hexagonal Ti₃CuN (P6₃/mmc, no. 194) was studied in r2SCAN, where its energy of formation equals -0.79 eV per atom.
Within PBEsol, tetragonal AgInCl₄ (I4̄, no. 82) (P = 1.5 GPa) is found to have a lowest optical phonon at the zone centre (negative if imaginary) of 33.09 cm⁻¹, a mean electronic relative permittivity of 3.549 and a long-wavelength refractive index (mean over directions) of 1.884.
Within r2SCAN, monoclinic FeCo₂Pt₆Ni₃ (C2/m, no. 12) is found to have a density of 15.71 g/cm³, a mean distance to the nearest neighbour of 2.637 Å, a lattice constant a of 9.070 Å, a lattice constant b of 5.436 Å, a lattice constant c of 6.527 Å and a β of the conventional cell of 93.18 °.
monoclinic In₂CrN₃ (C2/m, no. 12) was studied in PET-OMat-S (machine-learned potential), where its energy of formation equals 0.18 eV per atom.